Simulation summary

wurtzite Si0.5Ge0.5 by LDA → volume 20.9 Å³/atom
Au3In2 (space group C2/m), cell parameters taken from Au3Cd2 by r2SCAN+rVV10 → density of states within about 0.2 eV of the Fermi level 0.356 states/eV per atom
Ru11Rh (space group Amm2) by r2SCAN+D3(BJ) → density of states within about 0.4 eV of the Fermi level 0.792 states/eV per atom
Mo3SnSe8 (space group P-6m2) by PET-OMAD-S (machine-learned potential) (remark: doubtful: it includes the strain energy of another functional's geometry) → formation energy -0.49 eV/atom
ordered Ge0.75Si0.25 (space group R3m), (10-10) biaxial strain, ε = -3% by PBE (remark: doubtful: the gap is so narrow that the bands may be crossed or inverted) → theoretical band gap 0.11 eV
LiHS (space group Ama2), +4.5% shear, axes [001] and [010] by HSE06 → theoretical band gap 4.63 eV
ThAl2C (space group R-3m) by MACE-MPA-0 (machine-learned potential) → volume 18.9 Å³/atom
Li4PCl (space group R-3m), +2% biaxial strain in the (0001) plane by LDA → mean electron effective mass 0.31 m_e